First-principles data

crystal & system & method & remark & result \\
\hline
anatase-type TiO$_2$ with Ge occupying 6 of the Ti sites in 8 formula units & one quasi-random cell, stress-free, space group C2/m, the ideal anatase cell's axes a ≤ b, single domain at 0 K and fixed strain & r2SCAN+rVV10 with PBEsol's Born charges and ε∞ & this method missed its lab check & large-signal permittivity along b over ±1 MV/cm 16.4; P$_{ind}$ along b at 1 MV/cm 1.37 μC/cm²; energy-storage density W at E = 1 MV/cm (E ∥ b) 0.68 J/cm³ \\
perovskite SrTiO3 & (001) film clamped to the lattice of SrNbO3, space group Ima2, pseudocubic axes a ≤ b, single domain at 0 K and fixed strain & LDA & the same calculation in r2SCAN+rVV10 missed its lab check; the cell is polar, so this may be a frozen ferroelectric's response; omits the quantum motion that keeps real SrTiO3 non-polar & out-of-plane differential permittivity averaged over fields from −1 to +1 MV/cm 57.6; induced polarization along the film normal at E = 1 MV/cm 5.02 μC/cm²; energy stored per unit volume at a through-thickness field of 1 MV/cm 2.48 J/cm³ \\
superlattice of alternating rutile TiO$_2$ and ZrO$_2$ layers in the (001) orientation & 3 and 3 cation planes in turn, stress-free, space group Amm2, the ideal rutile cell's axes a ≤ b, single domain at 0 K and fixed strain & r2SCAN+rVV10 with PBEsol's Born charges and ε∞ & this method missed its lab check; the cell is polar, so this may be a frozen ferroelectric's response; undoped rutile TiO2 comes out much too soft & effective dielectric permittivity across the layers for a field swing of ±1 MV/cm 77.1; induced dipole moment per unit volume perpendicular to the layers at 1 MV/cm 6.74 μC/cm²; energy-storage density W at E = 1 MV/cm (E ⊥ layers) 3.35 J/cm³ \\
perovskite compound LaScO$_3$ & (110) film at +2% biaxial strain, space group Pnma, pseudocubic axes a ≤ b, single domain at 0 K and fixed strain & PBEsol & not checked against measurements & out-of-plane differential permittivity averaged over fields from −1 to +1 MV/cm 32.8; induced polarization along the film normal at E = 1 MV/cm 2.82 μC/cm²; energy stored per unit volume at a through-thickness field of 1 MV/cm 1.40 J/cm³ \\
CaTiO$_3$ in the perovskite structure with 6 La and 6 Al substituting for Ca and Ti, respectively, per 8 f.u. & one quasi-random cell, stress-free, space group Amm2, pseudocubic axes a ≤ b ≤ c, single domain at 0 K and fixed strain & PBEsol & not checked against measurements; r2SCAN+rVV10 overestimates undoped CaTiO3's permittivity & dielectric constant along a between fields of ±1 MV/cm 40.8; P$_{ind}$ along a at 1 MV/cm 3.53 μC/cm²; ESD at 1 MV/cm along a 1.77 J/cm³ \\
Be-doped rock-salt MgO (1 Be replacing Mg in 16 formula units) & (111) film clamped to the lattice of VN, space group Cm, pseudocubic axes a ≤ b ≤ c, single domain at 0 K and fixed strain & LDA & not checked against measurements; r2SCAN+rVV10 misses the rise in permittivity seen in real (Be,Mg)O films & out-of-plane differential permittivity averaged over fields from −1 to +1 MV/cm 10.2; field-induced polarization perpendicular to the film at 1 MV/cm, for the stiffer field polarity 0.81 μC/cm²; stored energy density U (E = 1 MV/cm, out of plane, stiffer polarity) 0.41 J/cm³ \\
anatase TiO2 with 2 In for Ti and 1 O vacancy in 16 formula units & lowest arrangement found, stress-free, space group Pm, the ideal anatase cell's axes a ≤ b, single domain at 0 K and fixed strain & LDA & the same calculation in r2SCAN+rVV10 missed its lab check & dielectric constant along a between fields of ±1 MV/cm 52.1; P$_{ind}$ along a at 1 MV/cm 4.53 μC/cm²; ESD at 1 MV/cm along a 2.23 J/cm³ \\
rutile-phase TiO$_2$ & (101) film strained 50% of the way to the lattice of WO2, space group P1, the ideal rutile cell's axes, single domain at 0 K and fixed strain & r2SCAN+rVV10 with PBEsol's Born charges and ε∞ & this method missed its lab check; the field probably drives it into or near another form; its symmetry isn't settled; undoped rutile TiO2 comes out much too soft & out-of-plane differential permittivity averaged over fields from −1 to +1 MV/cm 320; field-induced polarization perpendicular to the film at 1 MV/cm, for the stiffer field polarity 25.05 μC/cm²; stored energy density U (E = 1 MV/cm, out of plane, stiffer polarity) 14.75 J/cm³ \\